Q: What does r2SCAN with HSE06 band edges give for an Al vacancy defect (VAl) in 2H-CuAlO2 [P6_3/mmc] (Δμ at the growth limit of lowest defect ΔHf) (remark: further charges may be stable)?
A: The energy of defect formation with the Fermi level at the gap centre is 2.09 eV.

Task: estimate the r2SCAN+rVV10 with HSE06 band edges result for Dy on the Sr site (DySr) in Sr2ZnBiP [P2_1/m] (2e position (0.23, 0.25, 0.97), grown under conditions most conducive to this defect).
Answer: energy of defect formation with the Fermi level at the gap centre 1.21 eV

Q: What does r2SCAN with HSE06 band edges give for a Zn vacancy defect (VZn) in ordered ZnSe0.8S0.2 [R3m] (3a site at x = 0, y = 0, z = 0.2, growth conditions giving the lowest defect formation energy) (remark: further charges may be stable)?
A: The energy of defect formation with the Fermi level at the gap centre is 0.95 eV.

Q: What does r2SCAN with HSE06 band edges give for Al on the Sc site (AlSc) in Sc2(SeO3)3 [P6_3/m] (Δμ at the growth limit of lowest defect ΔHf)?
A: The energy of defect formation with the Fermi level at the gap centre is 0.18 eV.

Q: What does r2SCAN with HSE06 band edges give for Pm on the Te site (PmTe) in Ge(TeO3)2 [P2_1/c] (Δμ at the growth limit of lowest defect ΔHf) (remark: further charges may be stable)?
A: The energy of defect formation with the Fermi level at the gap centre is 2.67 eV.

Task: estimate the r2SCAN with HSE06 band edges result for a Mg vacancy defect (VMg) in Ca3MgO4 [Cmmm] (Δμ at the growth limit of lowest defect ΔHf).
Answer: energy of defect formation with the Fermi level at the gap centre -0.32 eV

Q: What does r2SCAN+rVV10 with HSE06 band edges give for the H interstitial (H_i) in MgHg2CdTe4 [I-42m] (Δμ at the growth limit of lowest defect ΔHf) (remark: further charges may be stable)?
A: The energy of defect formation with the Fermi level at the gap centre is 1.51 eV.

Task: estimate the r2SCAN with HSE06 band edges result for F on O's site in Bi6MgO8(SO4)2 [C2] (site 2b at 0 0.28 0.5, in the growth that favours it most).
Answer: energy of defect formation with the Fermi level at the gap centre 0.12 eV

Task: estimate the r2SCAN with HSE06 band edges result for Er on the K site (ErK) in KErO2 [R-3m] (Δμ at the growth limit of lowest defect ΔHf) (remark: further charges may be stable).
Answer: energy of defect formation with the Fermi level at the gap centre 0.56 eV

Q: What does r2SCAN+rVV10 with HSE06 band edges give for Er on the Cd site (ErCd) in Cu2CdGeTe2Se2 [C2] (Δμ at the growth limit of lowest defect ΔHf)?
A: The energy of defect formation with the Fermi level at the gap centre is 1.81 eV.

Q: What does r2SCAN with HSE06 band edges give for Al on the Zn site (AlZn) in Zn3BeS4 [I-42m] (Wyckoff position 4d (0, 0.5, 0.25), growth conditions most favorable for the defect) (remark: further charges may be stable)?
A: The energy of defect formation with the Fermi level at the gap centre is -0.06 eV.

Task: estimate the r2SCAN with HSE06 band edges result for the H interstitial (H_i) in Ca2ZrO4 [Pbam] (Δμ at the growth limit of lowest defect ΔHf).
Answer: energy of defect formation with the Fermi level at the gap centre 0.94 eV